First-principles data

## monoclinic actinium iron tin oxide (Ac2FeSnO6) (P2_1/c)
r²SCAN+U results
Fe 3d orbital occupancy per atom: 6.1
mean energy of the filled iron 3d states measured from the valence band edge: -3.44 eV
Ac 6d orbital occupancy per atom: 1.1
mean energy of the filled actinium 6d states measured from the valence band edge: -4.09 eV
Ac 5f orbital occupancy per atom: 0.4
mean energy of the filled actinium 5f states measured from the valence band edge: -3.75 eV

## WMoTe2Se2 (P3m1)
hybrid DFT (HSE06) results
calculated lowest direct bandgap: 0.65 eV
calculated fundamental gap including spin–orbit effects: 0.33 eV
calculated spin-orbit-corrected direct band-gap energy: 0.33 eV